Formula & System & Functional & Remark & Base-10 logarithm of the equilibrium fractional coverage of the intact adsorbate at 250 °C, without reactions \\
\hline
a-SiO$_{2}$ slab with 4.1 surface OH per nm² & bis(acetylacetonato)dicarbonylruthenium adsorbed on a full inhibitor layer of (dimethylamino)trimethylsilane (bound by SiMe3(NMe2) + H* → SiC3H9* + C2H7N; 2.8 per nm²), less one molecule per cell,, lateral cell area 1.45 nm², under 10 Pa of gas & transition-state theory on r²SCAN+rVV10 & not checked against measurements; crowded by its periodic images; one patch of a glass that a learned potential made; the slab has a lower form; with estimated vibrations & -8.6 \\